formula; space group; method; electronic DOS in a window of about ±0.4 eV centered on the Fermi energy [states/eV per atom]
PdTeSe; P3m1; DFT (LDA); 0.435